DFT results

formula  symmetry  system  functional  remark  result
TiIrCuAl  F-43m  -  HISS+SOC  -  D(E) averaged from about 0.2 eV below to about 0.2 eV above E_F 0.610 states/eV per atom; average electron speed at the Fermi level 3.676 10⁵ m/s
Zr2MoGe2  P4/mbm  (100) surface, 10.2 Å film  r2SCAN+SOC  -  D(E) averaged from about 0.2 eV below to about 0.2 eV above E_F 0.790 states/eV per atom
Mg5Zn  R32  (10-10) slab, t_film = 6.2 Å  HSE  -  D(E) averaged from about 0.2 eV below to about 0.2 eV above E_F 0.339 states/eV per atom
Zr2TiRh3  Immm  (001) slab, t_film = 14.6 Å  HSE  -  D(E) averaged from about 0.2 eV below to about 0.2 eV above E_F 0.363 states/eV per atom
La3Pd3Ge  -  (010) film, about 9 Å thick (on the ordered crystal's own axes), with Sc for the outermost La  r²SCAN  -  D(E) averaged from about 0.2 eV below to about 0.2 eV above E_F 0.674 states/eV per atom
La5RuSn2  Pbam  (010) surface, 12.5 Å film  r2SCAN+D3(BJ)+SOC  -  D(E) averaged from about 0.2 eV below to about 0.2 eV above E_F 0.930 states/eV per atom
BaCu2Al  -  (11-20) surface slab, thickness: approx. 13 Å, indexing: ordered cell  MGGAC  doubtful  D(E) averaged from about 0.2 eV below to about 0.2 eV above E_F 0.681 states/eV per atom
Sr2NiH5  I4mm  -  DFT-LDA  -  D(E) averaged from about 0.2 eV below to about 0.2 eV above E_F 0.255 states/eV per atom
Ag3Sn  -  (0001) surface slab, roughly 7 Å in thickness, outermost Sn sites occupied by Bi  LDA (VWN)  doubtful  D(E) averaged from about 0.2 eV below to about 0.2 eV above E_F 0.330 states/eV per atom
SrIn5  Cmmm  (100) slab, t_film = 7.0 Å  HISS  doubtful  D(E) averaged from about 0.2 eV below to about 0.2 eV above E_F 0.383 states/eV per atom
Sc2CoSiGe  C2/m  -  r²SCAN  -  D(E) averaged from about 0.2 eV below to about 0.2 eV above E_F 0.578 states/eV per atom
Au4Cu2Zn3  C2/m  (001) slab, t_film = 17.7 Å  GGA-PBEsol  -  D(E) averaged from about 0.2 eV below to about 0.2 eV above E_F 0.290 states/eV per atom